Calculated properties

Task: estimate the r2SCAN+rVV10 result for a 3-atom Pd cluster on α-cristobalite SiO2(101) with 4.9 single silanols per nm² (unreacted with the surface) (remark: this method missed its lab check; rests on an intact structure that is metastable against reacting with the surface; the flat form isn't level).
Answer: energy of the heaped or upright form less the flat-lying form -0.08 eV

Task: estimate the DFT (PBEsol) result for an adsorbed ruthenium cluster of 6 atoms on single-layer WS2 (unreacted with the surface) (remark: the same calculation in r2SCAN+rVV10 missed its lab check; its magnetic state differs between methods; the flat form isn't level).
Answer: energy of the heaped or upright form less the flat-lying form -1.54 eV